Relaxed structures from a DFT study of these cases:
- the reaction Y(SCH3)* + CH3SH(g) → Y(SCH3)2* + H* (on O) at a top Y atom (originally bonded to 5 O) on bare bixbyite Y2O3(111)
- a top Y atom (originally bonded to 5 O) carrying 1 SCH3 (the surface has 1 H on its O atoms) on bare bixbyite Y2O3(111)
- a top Y atom (originally bonded to 5 O) carrying 2 SCH3 (the surface has 2 H on its O atoms) on bare bixbyite Y2O3(111)

They can include metastable forms and reference structures, such as a clean host or a free molecule. Learned potentials proposed many of the starting structures, and made any amorphous part.

A slab (C2H8O72S2Y48), relaxed in r2SCAN+rVV10 with the first 40 atoms held:
132
Lattice="14.9658 0 0 -7.4829 12.9608 0 0 0 27.5" pbc="T T F"
O -0.028 6.558 6
O -1.793 9.699 6
O 1.81 9.658 6
O 3.585 6.307 6.317
O -3.818 6.697 6.316
O 0.222 12.912 6.317
O 9.199 3.11 6.449
O 7.665 6.412 6.45
O 10.955 0.029 6.457
O 5.573 3.434 6.451
O 2.027 3.454 6.459
O 9.457 9.473 6.458
Y -0.003 8.639 6.75
Y 7.278 2.026 6.811
Y 9.565 5.29 6.811
Y 5.596 5.64 6.811
Y -1.866 5.791 6.893
Y 3.394 8.45 6.894
Y -1.538 11.675 6.894
Y 11.103 2.109 7.04
Y 3.754 2.286 7.041
Y 1.62 5.534 7.039
Y 7.582 8.562 7.041
Y -3.504 8.785 7.039
Y 1.873 11.597 7.039
Y 0.318 2.337 7.259
Y -5.621 11.512 7.259
Y 5.294 12.068 7.259
O 1.976 0.774 7.368
O 13.301 1.325 7.368
O 7.161 10.857 7.368
O 5.379 0.816 7.641
O 11.563 4.25 7.64
O 5.496 7.889 7.642
O -0.355 4.382 7.806
O 3.86 10.463 7.805
O -3.515 11.071 7.805
O -1.696 7.598 8.076
O 1.743 7.694 8.076
O -0.058 10.624 8.076
O 7.563 2.28 8.994
O 5.679 5.251 8.973
O 9.197 5.38 8.992
O 10.983 1.925 9.238
O 3.645 2.494 9.214
O 7.811 8.553 9.211
O 0.277 2.104 9.441
O 2.023 5.118 9.354
O -4.074 8.647 9.353
O -5.819 11.687 9.422
O 2.018 12.115 9.366
O 5.514 12.157 9.453
Y 2.135 0.883 9.813
Y 5.595 1.309 9.825
Y 11.015 4.221 9.842
Y 5.846 7.462 9.798
Y 13.119 1.397 9.866
Y 7.199 10.653 9.864
Y 0.015 4.313 9.999
Y 7.478 4.326 10.02
Y -3.745 10.796 10
Y 3.728 10.783 10.023
Y 9.095 1.129 10.199
Y 3.951 4.487 10.186
Y 1.833 7.267 10.2
Y 9.386 7.281 10.25
Y -2.126 7.755 10.19
Y 0.23 10.857 10.239
O -0.233 6.479 10.556
O -1.777 9.942 10.601
O 4.022 0.033 10.672
O -2.02 3.53 10.698
O 5.461 9.447 10.686
O 1.984 9.453 10.651
O 3.954 6.731 10.81
O 7.151 0.027 10.862
O 11.329 6.211 10.875
O 5.789 3.214 11.117
O 7.325 6.326 11.082
O 9.272 3.426 11.17
O 13.255 0.996 12.021
O 1.664 1.113 11.976
O 7.578 10.943 11.98
O -4.089 10.664 12.136
O 3.684 11.166 12.203
O 0.32 4.172 12.262
O 9.452 0.764 12.368
O 3.384 4.367 12.375
O 9.411 7.662 12.395
O -1.757 7.837 12.456
O 0.192 10.605 12.576
Y -0.275 6.298 12.748
O 1.678 7.339 12.716
Y -1.718 3.204 12.929
Y 2.194 9.64 12.89
Y -2.143 9.974 12.946
Y 3.793 6.589 12.979
Y 5.67 10.015 12.981
Y -3.978 12.832 12.973
Y 1.905 2.88 13.127
Y -0.038 12.699 13.074
Y 7.531 12.81 13.143
Y 9.441 2.762 13.205
Y 5.298 3.43 13.203
Y 7.506 6.781 13.246
Y -3.594 6.866 13.207
Y 11.576 0.099 13.269
Y -5.637 9.79 13.44
O 4.055 8.623 13.543
O -2.033 5.264 13.6
O 5.667 5.549 13.639
O -2.012 12.122 13.595
O 3.798 1.998 13.781
O 11.404 2.321 13.762
O 7.275 8.756 13.832
O 7.255 2.14 13.907
O -3.708 8.842 14.139
O -5.656 11.95 14.06
O 5.758 11.937 14.054
O 0.007 2.113 14.257
S 9.387 5.235 14.579
H 7.125 1.992 14.852
S 2.016 11.944 14.941
H -0.155 1.977 15.194
C 9.746 4.881 16.33
H 10.685 4.332 16.381
C 2.1 11.396 16.676
H 8.944 4.288 16.766
H 9.837 5.819 16.872
H 1.314 10.672 16.881
H 3.072 10.94 16.855
H 1.977 12.25 17.34

A slab (C2H8O72S2Y48), relaxed in r2SCAN+rVV10 with the first 40 atoms held:
132
Lattice="14.9658 0 0 -7.4829 12.9608 0 0 0 27.5" pbc="T T F"
O -0.028 6.558 6
O -1.793 9.699 6
O 1.81 9.658 6
O 3.585 6.307 6.317
O -3.818 6.697 6.316
O 0.222 12.912 6.317
O 9.199 3.11 6.449
O 7.665 6.412 6.45
O 10.955 0.029 6.457
O 5.573 3.434 6.451
O 2.027 3.454 6.459
O 9.457 9.473 6.458
Y -0.003 8.639 6.75
Y 7.278 2.026 6.811
Y 9.565 5.29 6.811
Y 5.596 5.64 6.811
Y -1.866 5.791 6.893
Y 3.394 8.45 6.894
Y -1.538 11.675 6.894
Y 11.103 2.109 7.04
Y 3.754 2.286 7.041
Y 1.62 5.534 7.039
Y 7.582 8.562 7.041
Y -3.504 8.785 7.039
Y 1.873 11.597 7.039
Y 0.318 2.337 7.259
Y -5.621 11.512 7.259
Y 5.294 12.068 7.259
O 1.976 0.774 7.368
O 13.301 1.325 7.368
O 7.161 10.857 7.368
O 5.379 0.816 7.641
O 11.563 4.25 7.64
O 5.496 7.889 7.642
O -0.355 4.382 7.806
O 3.86 10.463 7.805
O -3.515 11.071 7.805
O -1.696 7.598 8.076
O 1.743 7.694 8.076
O -0.058 10.624 8.076
O 7.575 2.277 8.988
O 5.674 5.263 8.968
O 9.208 5.376 8.989
O 10.983 1.936 9.234
O 3.632 2.489 9.206
O 7.815 8.559 9.21
O -4.058 8.635 9.347
O 0.265 2.107 9.446
O 2.015 5.124 9.35
O -5.811 11.672 9.421
O 2.029 12.116 9.374
O 5.514 12.157 9.458
Y 2.138 0.876 9.815
Y 5.597 1.314 9.827
Y 11.014 4.217 9.849
Y 5.845 7.461 9.792
Y 13.099 1.392 9.85
Y 7.207 10.661 9.89
Y 0.02 4.32 9.986
Y 7.458 4.317 10.005
Y -3.739 10.797 9.998
Y 3.73 10.773 10.021
Y 9.102 1.13 10.206
Y 3.947 4.47 10.211
Y 1.861 7.267 10.19
Y 9.386 7.281 10.212
Y -2.122 7.753 10.192
Y 0.236 10.875 10.266
O -0.219 6.504 10.57
O -1.768 9.92 10.623
O 4.036 0.016 10.653
O -2.007 3.52 10.705
O 1.986 9.448 10.655
O 5.463 9.446 10.685
O 3.967 6.728 10.818
O 7.171 0.044 10.867
O 11.336 6.204 10.913
O 5.748 3.236 11.058
O 7.345 6.332 11.056
O 9.257 3.442 11.168
O 1.665 1.06 11.948
O 13.091 0.998 12.037
O 7.576 10.942 12.009
O -4.087 10.65 12.128
O 3.675 11.13 12.215
O 0.272 4.233 12.261
O 9.41 7.715 12.349
O 9.548 0.807 12.373
O 3.358 4.372 12.38
O -1.776 7.788 12.508
O 0.203 10.635 12.584
Y -0.212 6.331 12.731
O 1.677 7.32 12.72
Y -1.549 3.034 12.905
Y 2.181 9.617 12.899
Y -2.119 9.997 12.94
Y 3.833 6.533 12.987
Y 5.681 9.977 12.986
Y -3.995 12.829 12.961
Y -0.089 12.819 13.118
Y 1.86 2.832 13.152
Y 9.205 2.762 13.195
Y 5.358 3.326 13.211
Y 7.542 6.73 13.198
Y -3.693 6.974 13.203
Y 4.039 12.95 13.297
Y 7.517 12.88 13.265
Y 9.272 9.842 13.402
O 4.05 8.589 13.537
O 7.231 2.136 13.572
O 5.728 5.503 13.628
O -2.029 12.106 13.582
O 3.779 1.958 13.745
O 7.279 8.697 13.826
O -2.043 5.221 13.866
O -0.012 2.07 14.028
O 11.39 2.356 14.04
O -3.744 8.86 14.145
O -5.666 11.947 14.075
O 5.728 11.889 14.068
S 9.487 5.211 14.685
H -2.227 5.079 14.801
H 11.438 2.611 14.968
S 1.983 11.871 14.954
H 7.367 5.557 15.84
C 8.412 5.781 16.063
H 8.541 6.853 16.206
C 2.146 11.574 16.744
H 3.084 11.057 16.936
H 8.7 5.262 16.973
H 1.314 10.967 17.095
H 2.142 12.522 17.278

A slab (C2H8O72S2Y48), relaxed in r2SCAN+rVV10 with the first 40 atoms held:
132
Lattice="14.9658 0 0 -7.4829 12.9608 0 0 0 27.5" pbc="T T F"
O -0.028 6.558 6
O -1.793 9.699 6
O 1.81 9.658 6
O 3.585 6.307 6.317
O -3.818 6.697 6.316
O 0.222 12.912 6.317
O 9.199 3.11 6.449
O 7.665 6.412 6.45
O 10.955 0.029 6.457
O 5.573 3.434 6.451
O 2.027 3.454 6.459
O 9.457 9.473 6.458
Y -0.003 8.639 6.75
Y 7.278 2.026 6.811
Y 9.565 5.29 6.811
Y 5.596 5.64 6.811
Y -1.866 5.791 6.893
Y 3.394 8.45 6.894
Y -1.538 11.675 6.894
Y 11.103 2.109 7.04
Y 3.754 2.286 7.041
Y 1.62 5.534 7.039
Y 7.582 8.562 7.041
Y -3.504 8.785 7.039
Y 1.873 11.597 7.039
Y 0.318 2.337 7.259
Y -5.621 11.512 7.259
Y 5.294 12.068 7.259
O 1.976 0.774 7.368
O 13.301 1.325 7.368
O 7.161 10.857 7.368
O 5.379 0.816 7.641
O 11.563 4.25 7.64
O 5.496 7.889 7.642
O -0.355 4.382 7.806
O 3.86 10.463 7.805
O -3.515 11.071 7.805
O -1.696 7.598 8.076
O 1.743 7.694 8.076
O -0.058 10.624 8.076
O 7.576 2.275 8.989
O 5.674 5.263 8.968
O 9.208 5.374 8.989
O 10.983 1.935 9.234
O 3.632 2.489 9.206
O 7.815 8.558 9.209
O 2.015 5.125 9.35
O -4.059 8.634 9.347
O 0.265 2.108 9.446
O -5.811 11.672 9.421
O 2.028 12.115 9.374
O 5.515 12.157 9.458
Y 2.138 0.875 9.815
Y 5.597 1.314 9.827
Y 11.014 4.216 9.85
Y 5.845 7.46 9.792
Y 13.1 1.392 9.85
Y 7.208 10.66 9.89
Y 0.02 4.321 9.987
Y 7.458 4.315 10.006
Y -3.74 10.796 9.997
Y 3.73 10.773 10.02
Y 9.103 1.128 10.208
Y 3.947 4.471 10.211
Y 1.861 7.269 10.19
Y 9.385 7.28 10.214
Y -2.123 7.751 10.192
Y 0.234 10.873 10.265
O -0.219 6.505 10.57
O -1.769 9.918 10.62
O 4.037 0.016 10.653
O -2.006 3.52 10.705
O 5.464 9.446 10.684
O 1.986 9.451 10.656
O 3.966 6.73 10.819
O 7.171 0.042 10.868
O 11.335 6.202 10.913
O 5.747 3.235 11.058
O 7.344 6.331 11.057
O 9.256 3.439 11.171
O 1.666 1.06 11.947
O 13.094 0.999 12.037
O 7.576 10.942 12.008
O -4.088 10.649 12.127
O 3.682 11.132 12.212
O 0.273 4.235 12.261
O 9.546 0.801 12.378
O 3.356 4.375 12.38
O 9.41 7.713 12.351
O -1.779 7.786 12.506
O 0.194 10.627 12.582
Y -0.211 6.334 12.731
O 1.676 7.326 12.723
Y -1.548 3.035 12.905
Y 2.181 9.628 12.9
Y -2.12 9.995 12.938
Y 3.829 6.537 12.988
Y 5.682 9.978 12.984
Y -3.996 12.827 12.961
Y -0.092 12.815 13.117
Y 1.86 2.833 13.151
Y 9.205 2.759 13.198
Y 5.356 3.327 13.211
Y 7.541 6.729 13.199
Y -3.693 6.972 13.206
Y 7.52 12.879 13.265
Y 4.046 12.951 13.297
Y 9.273 9.839 13.405
O 4.047 8.594 13.541
O 7.228 2.134 13.565
O 5.725 5.505 13.625
O -2.031 12.103 13.584
O 3.778 1.957 13.743
O 7.279 8.697 13.827
O -2.039 5.222 13.87
O -0.012 2.07 14.028
O 11.393 2.355 14.037
O -3.745 8.858 14.146
O -5.665 11.946 14.075
O 5.731 11.888 14.067
S 9.479 5.205 14.686
H -2.212 5.081 14.807
S 1.986 11.899 14.949
H 11.44 2.605 14.966
H 7.357 5.483 15.852
C 8.395 5.739 16.071
H 8.49 6.815 16.215
C 2.078 11.416 16.702
H 1.27 10.727 16.937
H 3.036 10.935 16.891
H 8.705 5.229 16.979
H 1.986 12.297 17.334

A slab (C2H8O72S2Y48), relaxed in r2SCAN+rVV10 with the first 40 atoms held:
132
Lattice="14.9658 0 0 -7.4829 12.9608 0 0 0 27.5" pbc="T T F"
O -0.028 6.558 6
O -1.793 9.699 6
O 1.81 9.658 6
O 3.585 6.307 6.317
O -3.818 6.697 6.316
O 0.222 12.912 6.317
O 9.199 3.11 6.449
O 7.665 6.412 6.45
O 10.955 0.029 6.457
O 5.573 3.434 6.451
O 2.027 3.454 6.459
O 9.457 9.473 6.458
Y -0.003 8.639 6.75
Y 7.278 2.026 6.811
Y 9.565 5.29 6.811
Y 5.596 5.64 6.811
Y -1.866 5.791 6.893
Y 3.394 8.45 6.894
Y -1.538 11.675 6.894
Y 11.103 2.109 7.04
Y 3.754 2.286 7.041
Y 1.62 5.534 7.039
Y 7.582 8.562 7.041
Y -3.504 8.785 7.039
Y 1.873 11.597 7.039
Y 0.318 2.337 7.259
Y -5.621 11.512 7.259
Y 5.294 12.068 7.259
O 1.976 0.774 7.368
O 13.301 1.325 7.368
O 7.161 10.857 7.368
O 5.379 0.816 7.641
O 11.563 4.25 7.64
O 5.496 7.889 7.642
O -0.355 4.382 7.806
O 3.86 10.463 7.805
O -3.515 11.071 7.805
O -1.696 7.598 8.076
O 1.743 7.694 8.076
O -0.058 10.624 8.076
O 7.568 2.281 8.995
O 5.675 5.253 8.975
O 9.204 5.377 8.996
O 10.978 1.929 9.237
O 3.648 2.496 9.212
O 7.811 8.557 9.214
O 0.28 2.112 9.441
O 2.021 5.128 9.352
O -4.069 8.633 9.352
O -5.811 11.677 9.421
O 2.016 12.118 9.367
O 5.515 12.154 9.447
Y 2.14 0.878 9.819
Y 5.594 1.312 9.824
Y 13.117 1.393 9.843
Y 5.842 7.469 9.796
Y 11.021 4.211 9.854
Y 7.206 10.665 9.893
Y 0.016 4.32 9.998
Y 7.472 4.325 10.022
Y -3.744 10.796 9.998
Y 3.732 10.789 10.022
Y 9.094 1.13 10.206
Y 3.943 4.485 10.199
Y 1.846 7.276 10.189
Y 9.376 7.279 10.233
Y -2.131 7.748 10.194
Y 0.231 10.858 10.24
O -0.226 6.508 10.568
O -1.774 9.918 10.616
O 4.04 0.017 10.652
O -2.003 3.518 10.692
O 1.984 9.458 10.653
O 5.459 9.454 10.686
O 3.954 6.739 10.814
O 7.154 0.026 10.862
O 11.325 6.205 10.92
O 5.784 3.216 11.119
O 7.324 6.33 11.076
O 9.273 3.434 11.179
O 13.202 0.952 11.988
O 1.694 1.073 11.952
O 7.583 10.947 12.008
O -4.091 10.66 12.13
O 3.668 11.175 12.203
O 0.292 4.25 12.259
O 9.441 0.777 12.381
O 3.371 4.385 12.38
O 9.386 7.695 12.378
O -1.788 7.792 12.497
O 0.185 10.606 12.578
Y -0.221 6.331 12.739
O 1.662 7.348 12.723
Y -1.604 3.009 12.921
Y 2.197 9.658 12.893
Y -2.146 9.986 12.943
Y 3.793 6.583 12.984
Y 5.67 10.033 12.986
Y -3.991 12.842 12.967
Y -0.05 12.709 13.076
Y 1.827 2.84 13.159
Y 9.446 2.768 13.212
Y 5.259 3.426 13.204
Y 7.481 6.788 13.233
Y -3.691 6.963 13.21
Y 11.553 0.09 13.291
Y -7.444 12.897 13.263
Y 9.266 9.852 13.414
O 4.043 8.627 13.536
O -2.016 12.114 13.59
O 5.662 5.555 13.653
O 3.783 1.988 13.773
O 11.42 2.346 13.754
O 7.258 8.756 13.843
O 7.25 2.152 13.909
O -2.022 5.263 13.876
O -0.003 2.068 14.03
O -3.743 8.865 14.141
O 5.725 11.929 14.069
O -5.647 11.955 14.076
S 9.387 5.265 14.608
H -2.257 4.988 14.768
H 7.112 2 14.852
S 1.99 11.957 14.953
C 9.307 5.114 16.426
H 9.959 4.305 16.748
H 8.283 4.905 16.729
C 2.092 11.409 16.687
H 3.045 10.908 16.844
H 9.632 6.048 16.876
H 1.276 10.725 16.913
H 2.027 12.27 17.349

A slab (C2H8O72S2Y48), relaxed in r2SCAN+rVV10 with the first 40 atoms held:
132
Lattice="14.9658 0 0 -7.4829 12.9608 0 0 0 27.5" pbc="T T F"
O -0.028 6.558 6
O -1.793 9.699 6
O 1.81 9.658 6
O 3.585 6.307 6.317
O -3.818 6.697 6.316
O 0.222 12.912 6.317
O 9.199 3.11 6.449
O 7.665 6.412 6.45
O 10.955 0.029 6.457
O 5.573 3.434 6.451
O 2.027 3.454 6.459
O 9.457 9.473 6.458
Y -0.003 8.639 6.75
Y 7.278 2.026 6.811
Y 9.565 5.29 6.811
Y 5.596 5.64 6.811
Y -1.866 5.791 6.893
Y 3.394 8.45 6.894
Y -1.538 11.675 6.894
Y 11.103 2.109 7.04
Y 3.754 2.286 7.041
Y 1.62 5.534 7.039
Y 7.582 8.562 7.041
Y -3.504 8.785 7.039
Y 1.873 11.597 7.039
Y 0.318 2.337 7.259
Y -5.621 11.512 7.259
Y 5.294 12.068 7.259
O 1.976 0.774 7.368
O 13.301 1.325 7.368
O 7.161 10.857 7.368
O 5.379 0.816 7.641
O 11.563 4.25 7.64
O 5.496 7.889 7.642
O -0.355 4.382 7.806
O 3.86 10.463 7.805
O -3.515 11.071 7.805
O -1.696 7.598 8.076
O 1.743 7.694 8.076
O -0.058 10.624 8.076
O 7.583 2.263 8.999
O 5.69 5.269 8.971
O 9.211 5.408 8.973
O 10.979 1.921 9.224
O 3.66 2.466 9.222
O 7.813 8.564 9.214
O 1.994 5.136 9.336
O -4.05 8.645 9.359
O -5.804 11.666 9.445
O 2.038 12.17 9.382
O 5.518 12.155 9.438
O 0.262 2.091 9.451
Y 5.615 1.299 9.846
Y 11.018 4.183 9.79
Y 5.814 7.446 9.831
Y 7.177 10.663 9.824
Y 2.132 0.9 9.892
Y 13.094 1.387 9.874
Y -0.003 4.329 9.993
Y 7.481 4.332 9.988
Y -3.759 10.793 10.013
Y 3.734 10.784 9.99
Y 3.924 4.496 10.156
Y 1.817 7.278 10.228
Y 9.378 7.31 10.227
Y -2.11 7.736 10.202
Y 0.299 10.915 10.193
Y 9.119 1.201 10.297
O 1.992 9.492 10.58
O -1.726 9.92 10.566
O 12.938 3.501 10.662
O -0.291 6.491 10.652
O 5.46 9.453 10.663
O -3.427 12.945 10.709
O 11.335 6.162 10.829
O 3.923 6.717 10.85
O 7.234 0.058 10.952
O 5.833 3.203 11.09
O 9.285 3.453 11.109
O 7.394 6.347 11.064
O 1.693 1.076 12.02
O 7.541 10.975 11.955
O 12.997 0.979 12.065
O 0.3 4.166 12.177
O -3.995 10.55 12.238
O 3.689 11.113 12.162
O 3.392 4.3 12.255
O 9.572 7.841 12.386
O 9.498 1.027 12.536
O 0.218 10.596 12.502
O 1.599 7.464 12.55
O -1.951 7.825 12.737
Y -1.915 10.043 12.75
Y -1.531 3.085 12.895
Y -0.204 6.218 12.885
Y 2.198 9.616 12.855
Y 11.249 6.424 12.985
Y 5.617 9.92 12.962
Y -3.965 12.853 13.024
Y 5.203 3.447 13.142
Y 3.597 6.467 13.11
Y 9.017 9.944 13.149
Y 7.617 6.633 13.224
Y 0.141 12.664 13.163
Y 1.832 2.979 13.312
Y 9.388 3.196 13.257
Y 3.96 12.865 13.339
Y 7.471 12.959 13.281
O -2.073 5.109 13.54
O 5.663 5.542 13.602
O 3.992 8.559 13.565
O -1.908 12.096 13.591
O 9.38 5.291 13.656
O 7.271 8.683 13.741
O 3.775 1.98 13.819
O 5.7 11.833 14.045
O -5.696 11.926 14.044
O -0.022 2.069 14.068
O 2.023 11.67 14.341
O 1.796 5.261 14.353
S 7.3 2.141 14.594
S 11.382 2.289 14.842
H 1.707 5.343 15.307
H 2.031 11.631 15.301
H 12.463 4.197 15.819
H 5.284 2.226 15.896
H 6.139 3.805 15.924
C 6.253 2.72 15.974
C 12.345 3.158 16.122
H 13.321 2.68 16.194
H 6.737 2.459 16.911
H 11.811 3.086 17.067

A slab (C2H8O72S2Y48), relaxed in r2SCAN+rVV10 with the first 40 atoms held:
132
Lattice="14.9658 0 0 -7.4829 12.9608 0 0 0 27.5" pbc="T T F"
O -0.028 6.558 6
O -1.793 9.699 6
O 1.81 9.658 6
O 3.585 6.307 6.317
O -3.818 6.697 6.316
O 0.222 12.912 6.317
O 9.199 3.11 6.449
O 7.665 6.412 6.45
O 10.955 0.029 6.457
O 5.573 3.434 6.451
O 2.027 3.454 6.459
O 9.457 9.473 6.458
Y -0.003 8.639 6.75
Y 7.278 2.026 6.811
Y 9.565 5.29 6.811
Y 5.596 5.64 6.811
Y -1.866 5.791 6.893
Y 3.394 8.45 6.894
Y -1.538 11.675 6.894
Y 11.103 2.109 7.04
Y 3.754 2.286 7.041
Y 1.62 5.534 7.039
Y 7.582 8.562 7.041
Y -3.504 8.785 7.039
Y 1.873 11.597 7.039
Y 0.318 2.337 7.259
Y -5.621 11.512 7.259
Y 5.294 12.068 7.259
O 1.976 0.774 7.368
O 13.301 1.325 7.368
O 7.161 10.857 7.368
O 5.379 0.816 7.641
O 11.563 4.25 7.64
O 5.496 7.889 7.642
O -0.355 4.382 7.806
O 3.86 10.463 7.805
O -3.515 11.071 7.805
O -1.696 7.598 8.076
O 1.743 7.694 8.076
O -0.058 10.624 8.076
O 7.583 2.262 8.999
O 5.691 5.269 8.971
O 9.211 5.408 8.973
O 10.979 1.921 9.224
O 3.66 2.466 9.223
O 7.813 8.564 9.213
O 1.994 5.136 9.336
O -4.049 8.645 9.359
O -5.804 11.666 9.445
O 2.038 12.17 9.382
O 5.518 12.155 9.438
O 0.261 2.091 9.451
Y 5.616 1.3 9.846
Y 11.018 4.183 9.79
Y 5.814 7.446 9.831
Y 7.177 10.663 9.823
Y 2.132 0.9 9.893
Y 13.095 1.387 9.874
Y -0.003 4.329 9.993
Y 7.481 4.332 9.988
Y -3.759 10.794 10.013
Y 3.734 10.783 9.99
Y 3.924 4.496 10.156
Y 1.817 7.279 10.229
Y 9.378 7.31 10.226
Y -2.11 7.736 10.202
Y 0.299 10.915 10.193
Y 9.119 1.201 10.297
O 1.992 9.492 10.581
O -1.726 9.921 10.567
O 12.938 3.5 10.662
O -0.291 6.491 10.652
O 5.46 9.453 10.663
O -3.427 12.946 10.71
O 11.335 6.162 10.829
O 3.923 6.717 10.849
O 7.234 0.059 10.953
O 5.833 3.202 11.09
O 9.285 3.453 11.109
O 7.393 6.347 11.064
O 1.693 1.077 12.02
O 7.541 10.975 11.954
O 12.998 0.979 12.065
O 0.299 4.166 12.178
O -3.994 10.55 12.238
O 3.689 11.113 12.161
O 3.392 4.3 12.254
O 9.572 7.842 12.385
O 9.499 1.027 12.536
O 0.219 10.597 12.502
O 1.598 7.464 12.55
O -1.95 7.826 12.738
Y -1.915 10.044 12.751
Y -1.532 3.086 12.895
Y -0.205 6.218 12.885
Y 2.198 9.616 12.855
Y 11.248 6.425 12.985
Y 5.617 9.919 12.961
Y -3.965 12.853 13.025
Y 5.203 3.446 13.141
Y 3.598 6.467 13.109
Y 9.017 9.945 13.149
Y 7.616 6.633 13.224
Y 0.142 12.664 13.163
Y 1.832 2.979 13.313
Y 9.391 3.197 13.257
Y 3.961 12.865 13.339
Y 7.471 12.959 13.281
O -2.075 5.108 13.54
O 5.663 5.543 13.603
O 3.992 8.559 13.565
O -1.907 12.097 13.592
O 9.381 5.292 13.657
O 7.271 8.683 13.741
O 3.775 1.98 13.818
O 5.701 11.832 14.044
O -5.697 11.926 14.044
O -0.023 2.069 14.069
O 2.025 11.668 14.34
O 1.798 5.261 14.353
S 7.302 2.146 14.591
S 11.378 2.284 14.848
H 1.712 5.341 15.307
H 2.035 11.629 15.3
H 6.112 3.814 15.889
H 12.416 4.2 15.857
H 5.336 2.198 15.968
C 6.282 2.739 15.983
H 13.358 2.711 16.129
C 12.358 3.146 16.119
H 6.815 2.55 16.912
H 11.871 3.01 17.082
